First-principles data

formula	system	functional	remark	result
gas-phase dissociative electron attachment e⁻ + BH(NEt2) → B(NEt2) + H⁻	-	CCSD(T)//ωB97X-D3(BJ)	not checked against measurements	0 K thermochemical threshold energy 2.17 eV
substitutional niobium on an tantalum site in a-TaN	mean value over the sites sampled	RPBE on r²SCAN geometries	not checked against measurements; a learned potential made the glass	E_sub (vs. bulk Nb and bulk Ta) -0.11 eV
the gas-phase dissociative electron attachment e⁻ + GeHCl2 → GeCl2⁻ + H	-	B2GP-PLYP-D3(BJ)//ωB97X-D3(BJ)	not checked against measurements	0 K thermochemical threshold energy -0.19 eV
aqueous cleavage of the Si-O bond of Si-OH at a corner of the cage Si4O6, whose other corners bear H (a cluster model of SiO2) by HF2⁻	3 additional explicit water molecules, 1 M etchant, associative mechanism	r²SCAN-D4/SMD//B3LYP-D4	this method missed its lab check	reactant-complex free energy at 25 °C, referenced to the free reactants 5.8 kJ/mol; ΔG‡(TS1) vs. separated reactants (Si–F formation + H transfer, 25 °C) 28.9 kJ/mol; Gibbs energy change from the separated reactants to the first intermediate (adduct) at 25 °C 0.2 kJ/mol; ΔG_TS2 (Si-O bond forming + H transfer, T = 25 °C, relative to the free reactants) 16.0 kJ/mol; ΔG of the second intermediate vs. separated reactants (adduct, 25 °C) -2.0 kJ/mol; ΔG‡ for Si-O cleavage with H transfer via TS3 measured from the separated reactants at 25 °C 15.9 kJ/mol
beta-trisilicon tetranitride	complex of a N monovacancy and substitutional Ge on the Si site, charge 0, spin 1/2, on the N site with 3 Si at a mean 1.73 Å, about Cs symmetry, nucleus: N with 2 Si at 1.72 Å and 1 Ge at 1.95 Å, 3.02 Å from the atom with the most spin	hybrid DFT (HSE06)	-	principal component of A(¹⁴N) with the smallest absolute value 16.3 MHz; intermediate-magnitude principal value of the ¹⁴N hyperfine tensor 16.4 MHz; largest-magnitude principal component of the nitrogen-14 hyperfine interaction 22.2 MHz; part of the ¹⁴N hyperfine constant a_iso due to core-electron spin polarization -1.50 MHz
ZrO₂:Sb (6.25 cat%) in the monoclinic P21/c phase with compensating V_O on 1.56% of sites	zero external stress, random alloy modelled by one Zr₃₀Sb₂O₆₃ SQS	r²SCAN+rVV10	-	Q_Bader(Sb), mean 2.03 e; Q_Bader(Zr), mean 2.68 e; Q_Bader(O), mean -1.34 e
gas-phase reaction Si(OCH3)3(CH2CH2CH3) + HOSiH2OSiH2OH → Si(OCH3)2(CH2CH2CH3)(OSiH2OSiH2OH) + CH3OH	second reactant: a molecular model of a pair of neighbouring silanols; surface modeled: silica	transition-state theory with Eckart tunneling on ωB97M-V//ωB97X-D3(BJ)	not checked against measurements; a proton relay through the neighboring OH wasn't searched, and can be far lower	common logarithm of the high-pressure limiting rate coefficient in cm³ molecule⁻¹ s⁻¹ at 100 °C -25.4; common logarithm of the high-pressure limiting rate coefficient in cm³ molecule⁻¹ s⁻¹ at 200 °C -23.7; common logarithm of the high-pressure limiting rate coefficient in cm³ molecule⁻¹ s⁻¹ at 300 °C -22.6; common logarithm of the high-pressure limiting rate coefficient in cm³ molecule⁻¹ s⁻¹ at 400 °C -21.8
reaction Co(CH2CHCH2)(CO)3(g) + 2 Al(CH3)2Cl(g) → CoAl(s) + Al(CH3)Cl2(g) + CH3CHCH2(g) + 3/2 C2H4(g) + 3 CO(g) + H2(g)	-	ωB97M(2) with measured sublimation enthalpies and rev-vdW-DF2's formation energy of the solid	the same calculation in ωB97M-V missed its lab check	ΔHr at 298 K 3.86 eV
NCO⁻ formation from SiF₂(NCO) by gas-phase DEA with loss of neutral SiF₂	-	ωB97M-V//ωB97X-D3(BJ)	not checked against measurements	0 K thermochemical threshold energy -0.72 eV
amorphous In-Ga-Zn oxide (In:Ga:Zn = 1:2:1)	O atom (bonded to 1 In and 2 Ga at 1.81 to 2.19 Å), defect-free, quenched sample 3	DFT (r2SCAN)	such values missed their lab check; a learned potential made the glass	C_Q(¹⁷O) 5.58 MHz; EFG asymmetry parameter η 0.39
carbon-doped oxide (SiCOH) with one CH3 per Si (amorphous Si₂₂C₂₂O₃₃H₆₆ model)	reaction Si-O + H2 → Si-H + H-O of one molecule with one Si-O bond, attack at the Si of one SiO3C1 unit, 1.63 Å bond picked for low saddle-point energy, leaving O shared by 2 Si with a bridging angle of 132°	transition-state theory on r²SCAN+rVV10	not checked against measurements; the glass is a bond-switching model; no tunnelling or back reaction	log10(A/s⁻¹) at 25 °C (ZPE term included in A) 9.5; decadic logarithm of the rate coefficient in s⁻¹ for a molecule in the site neighbouring the bond at 400 °C -9.6; log10 of the reaction rate per bond in s⁻¹ at 400 °C, in equilibrium with the gas at 1 bar -12.0; log10(A/s⁻¹) at 400 °C (ZPE term included in A) 9.5; decadic logarithm of the rate coefficient in s⁻¹ for a molecule in the site neighbouring the bond at 900 °C -1.6; log10 of the reaction rate per bond in s⁻¹ at 900 °C, in equilibrium with the gas at 1 bar -4.0
a-In–Ga–Zn–O with cation ratio In:Ga:Zn = 3:2:1	O atom (bonded to 3 In and 1 Ga at 1.85 to 2.25 Å), defect-free quenched configuration #1	DFT (r2SCAN)	such values missed their lab check; a learned potential made the glass	C_Q(¹⁷O) -2.69 MHz; EFG asymmetry parameter η 0.83
out-diffusion of nitrogen at the (111) face of iridium	1.7 N atoms/nm², from the lowest-energy site at a depth of 2.15–4.3 Å to the lowest-energy site within 2.15 Å below the surface	rev-vdW-DF2 + harmonic transition-state theory	-	lg(k/s⁻¹) at 200 °C -11.9; lg(k/s⁻¹) at 300 °C -7.5; lg(k/s⁻¹) at 400 °C -4.4
gas-phase reaction Al(N(CH3)2)2I → Al(N(CH3)2)I + N(CH3)2	-	a collision-limit estimate on ωB97M(2)//PBE0-D3(BJ) with Lindemann falloff	not checked against measurements	upper bound on the rate constant as log10(k/s⁻¹), 300 °C, 100 Pa N₂ -14.5
amorphous GaZnO_x (Ga/Zn = 1/5)	Zn atom (neighbours O at 1.96, 2.03 and 2.06 Å; nearest metal Zn at 2.55 Å; 4.14 Å from the defect) at an O vacancy holding one H (charge 0; as H on metal; the missing O was bonded to 1 Ga and 2 Zn; nearest metals Ga at 1.6 Å, Zn at 2.1 Å, Zn at 2.9 Å, Zn at 3.1 Å and Zn at 3.5 Å)	HSE06 on r²SCAN geometries	not checked against measurements; a learned potential made the glass; the isotropic part lacks core polarization; this form is never the stable one in HSE06	Fermi contact term a_iso for ⁶⁷Zn 273 MHz; ⁶⁷Zn hyperfine coupling Axx (smallest-magnitude principal value) 261 MHz; principal value of A(⁶⁷Zn) with the second-largest magnitude 264 MHz; ⁶⁷Zn hyperfine principal value (largest in magnitude) 295 MHz
Zn/Ti co-substituted AlN in the layered hexagonal phase, kept flat, with cation-site fractions of 8.33% and 8.33%, respectively	zero external stress, random alloy modelled by one Al₄₀Zn₄Ti₄N₄₈ SQS	r²SCAN+rVV10	-	Q_Bader(Al), mean 2.52 e; Q_Bader(Zn), mean 1.16 e; Q_Bader(Ti), mean 2.07 e; Q_Bader(N), mean -2.37 e
otherwise clean GaAs(001)-β2(2×4)	reaction Cl* + H* → HCl(g) (recombinative desorption) at a threefold atom at the trench's edge and the dimer atom that it bears (Ga-Cl and As-H), 2.55 nm² cell	transition-state theory on HSE06-D3(BJ)//r²SCAN+rVV10	r2SCAN+rVV10 missed its lab check on barriers; the products lie above the transition state	decadic logarithm of the kinetic constant for passing over the barrier, k in s⁻¹, at 400 °C 3.6; decadic logarithm of the kinetic constant for passing over the barrier, k in s⁻¹, at 550 °C 5.3; decadic logarithm of the kinetic constant for passing over the barrier, k in s⁻¹, at 700 °C 6.5
silanol-terminated SiO₂ (α-cristobalite, (101) face) with 4.9 single ≡Si–OH sites per nm²	N atom (in C16H41N4Nb; bonded to 2 C and Nb) of reacted Nb(NtBu)(NEt2)3 (turned into C16H41N4Nb (with H2 from the slab, on O)), adsorption density 0.61 nm⁻²	HSE06 ΔSCF on r²SCAN+rVV10 geometries	not checked against measurements; other products may be lower	core-level N 1s binding-energy shift (relative to N bonded to 2 C and Nb in gaseous Nb(NtBu)(NEt2)3) 1.26 eV
adsorbed MoO(NH)Cl₃ on β-phase Mo₂N(001) with a mixed Mo–N termination	-	RPBE//rev-vdW-DF2	the same calculation in rev-vdW-DF2 missed its lab check	formation energy referenced to solid Mo and gas-phase HCl, NH₃, H₂O and H₂ -4.22 eV
gallium(III) phosphide	substitutional B on the Ga site, uncharged defects at 1E20/cm3, 300 K, relaxation-time approx.	HSE06 (partly with r²SCAN force constants) + T-matrix and Boltzmann transport	the same calculation in r2SCAN missed its lab check	phonon frequency at 50% cumulative lattice thermal conductivity 1.9 THz; phonon mean free path at 50% cumulative thermal conductivity 680 nm
amorphous SiBCN with 8% H (modelled as Si28B24N54C8H10)	one He atom, at one cell's bottleneck, in a ring of 4 Si, 3 B and 7 N atoms, centred 2.01 Å from the nearest atom of the undisturbed glass, closest contact He to N 2.16 Å	transition-state theory on r²SCAN+rVV10	not checked against measurements; the glass is a bond-switching model; uncertain by an order of magnitude or more; a real film may be far more permeable	decimal logarithm of the permeability P (mol m⁻¹ s⁻¹ Pa⁻¹) of that simulation cell in the dilute-gas limit at 25 °C -28.8; decimal logarithm of the permeability P (mol m⁻¹ s⁻¹ Pa⁻¹) of that simulation cell in the dilute-gas limit at 200 °C -23.1; decimal logarithm of the permeability P (mol m⁻¹ s⁻¹ Pa⁻¹) of that simulation cell in the dilute-gas limit at 400 °C -20.2
reaction Ir(Me-amd)* → Ir* + Me-amd* on Si-terminated IrSi(011) (axes b < a < c)	Me-amd: N,N'-dimethylacetamidinate	optB88-vdW//rev-vdW-DF2	the same calculation in rev-vdW-DF2 missed its lab check	Ea from the adsorbed reactant 0.82 eV
corundum-type gallia	-	DFT-PBEsol	-	separation between the oxygen atom and each of its 2 nearest gallium atoms 1.93 Å; O–Ga bond-stretching force constant (2 nearest Ga neighbours) 6.1 eV/Å²; O–Ga distance (3rd to 4th nearest Ga atoms) 2.08 Å; k_stretch(O–Ga) for the 3rd–4th nearest Ga 1.3 eV/Å²
w-GaN:Lu with Lu at 16.7% of cation sites	(0001)-oriented film at +2% epitaxial strain, biaxial, one Ga₄₀Lu₈N₄₈ special quasirandom structure, uniform switching through the hexagonal layered (h-BN-type) phase	DFT (r2SCAN)	not checked against measurements	energy barrier for polarization reversal 362.1 meV per formula unit; total energy change on polarization reversal with the dopant configuration frozen 0.6 meV per formula unit; Ps along c (ΔP/2) 114.2 μC cm⁻²
Cl-terminated Si(100)-(2×1) (one Cl per dimer atom)	one impact of a neutral 5 eV Cl atom, incident along the normal, aimed at a point 0.1 Å from the highest Si atom, on a line that passes 0.75 Å from Cl 1.9 Å above the top and 0.10 Å from Si at the top, slab at 0 K, depths below the host's highest atom, negative above it	r²SCAN molecular dynamics	one trajectory, not a mean	ΔE_pot at 88.4 fs 1.14 eV; ΔE_pot at 129.9 fs 3.27 eV; ΔE_pot at 171.9 fs 3.23 eV; ΔE_pot at 213.7 fs 1.46 eV; ΔE_pot at 285.3 fs 1.57 eV; ΔE_pot at 324.3 fs 2.05 eV
initially bare Cu(110), after adsorbing 1.4 O per nm²	reaction O(g) → O(surface), 0.72 nm² cell	rev-vdW-DF2//r²SCAN+rVV10	r2SCAN+rVV10 missed its lab check	mean differential reaction energy over the range from zero to this coverage -4.73 eV
amorphous In-Ga-Zn oxide (In:Ga:Zn = 2:1:2)	In atom (bonded to 5 O; 3.79 Å from the defect) at interstitial H (charge -1; as a hydroxyl; nearest metals In at 2.6 Å, In at 2.6 Å, Zn at 2.7 Å, Zn at 2.8 Å and Zn at 3.0 Å)	LAK on r²SCAN geometries	such values missed their lab check, which had only other elements; a learned potential made the glass; it may ionize in a larger cell; metals trap two of the electrons, and in HSE06 such forms are almost never as stable as charge +1; includes a lasting rearrangement of the glass; the sign means little, as η is near 1	¹¹⁵In quadrupolar coupling constant C_Q -207 MHz
gas-phase reaction SiF3(hmds) → SiF3 + hmds	hmds: bis(trimethylsilyl)amido	a collision-limit estimate on ωB97M(2)//PBE0-D3(BJ)	not checked against measurements	log10 of the upper-bound first-order rate constant (s⁻¹) in the high-pressure limit at 200 °C -37.1; log10 of the upper-bound first-order rate constant (s⁻¹) in the high-pressure limit at 300 °C -27.0; log10 of the upper-bound first-order rate constant (s⁻¹) in the high-pressure limit at 400 °C -19.9
polar orthorhombic (Pca21) ZrO2 with La on 6.25% of the cation sites, Al on 6.25% of the cation sites and compensating vacancies on 3.12% of the O sites	stress-free, one quasi-random Zr28La2Al2O62 cell, single domain, axis 1 the long one and 3 along the polarization as counted from fluorite	DFT-PBEsol	not checked against measurements; the polar phase is strongly distorted	elastic stiffness C44 56 GPa; elastic stiffness C55 48 GPa; elastic stiffness C66 75 GPa
cobalt cluster (n = 2) on a monolayer WSe₂ support	most stable cluster geometry obtained, surface reaction not included	r²SCAN+rVV10	this method missed its lab check; an atom lies within the surface; rests on an intact structure that is metastable against reacting with the surface; the flat form isn't level	per-atom dissociation energy of the supported cluster into isolated adatoms 0.48 eV; detachment energy of one atom to an isolated adatom 0.96 eV; average binding energy per atom of the supported cluster, free-atom reference (positive = bound) 2.19 eV
Y/V co-doped tetragonal ZrO₂ (P42/nmc) with 9.38% Y and 9.38% V on the cation sites	zero external stress, random alloy modelled by one Zr₂₆Y₃V₃O₆₄ SQS	r²SCAN+rVV10	this method missed its lab check	tr(ε^S)/3 (static, relative) 36.5; minimum principal static dielectric constant (clamped, constant strain) 23.9; middle eigenvalue of the static dielectric tensor at fixed strain 38.1; highest principal static relative permittivity at constant strain 47.3
free pair of neutral selenium and mercury atoms	zero of energy at infinitely separated atoms, lowest electronic state obtained	scalar-relativistic MP2	not checked against measurements	interaction potential at an internuclear distance of 1.1 Å 141.6 eV; interaction potential at an internuclear distance of 1.2 Å 89.29 eV; interaction potential at an internuclear distance of 1.3 Å 56.70 eV; interaction potential at an internuclear distance of 1.4 Å 36.03 eV; interaction potential at an internuclear distance of 1.5 Å 22.72 eV; interaction potential at an internuclear distance of 1.6 Å 14.08 eV